Calculated properties

Formula	Symmetry	System	Method	ΔE_mix [meV per atom]	Symmetric Margules parameter W [eV per shared site]	net magnetic spin moment μ_spin [Bohr magnetons per atom]	Theoretical density [g/cc]	V/V_Vegard − 1 [%]
LuNi0.25Cr0.75O3	Pnma, No. 62	random solid solution	r2SCAN+U	2.0	0.054	0.50	8.67	0.4